We ran r2SCAN+rVV10 on As3GeLiSi2 (P63/m) and found that its net spin moment is 0.00 Bohr magnetons per atom. We ran r2SCAN meta-GGA on BaCu3 (P-3) and found that its net spin moment is 0.00 Bohr magnetons per atom. When At4RbTl (I4mm) is calculated with r2SCAN+rVV10, the net spin moment is 0.00 Bohr magnetons per atom. We ran r2SCAN meta-GGA on Sc4AsSe3 (P-3m1) and found that its net spin moment is 0.00 Bohr magnetons per atom. When Ge24MoNaSn6Te32 (Cm) is calculated with r2SCAN+rVV10, the net spin moment is 0.00 Bohr magnetons per atom. When KCuZrSe3 (Cmcm) is calculated with r2SCAN+rVV10, the net spin moment is 0.00 Bohr magnetons per atom. When Cs6Cu12Mo2ReS4ScSe12Te8Ti2 (Pm) is calculated with r2SCAN meta-GGA, the net spin moment is 0.00 Bohr magnetons per atom. When B2RhSc (Pnma) is calculated with r2SCAN meta-GGA, the net spin moment is 0.00 Bohr magnetons per atom. When Ge2O6Si (C2/m) is calculated with r2SCAN+rVV10, the net spin moment is 0.00 Bohr magnetons per atom. We ran r2SCAN meta-GGA on Ni4Cu20Be22PbSn (P4mm) (remark: the magnetic order is undecided) and found that its net spin moment is 0.01 Bohr magnetons per atom. When B7BeTa4 (P63/mmc) is calculated with r2SCAN meta-GGA, the net spin moment is 0.00 Bohr magnetons per atom. We ran r2SCAN meta-GGA on N6SnSr7 (Pbcn) and found that its net spin moment is 0.00 Bohr magnetons per atom.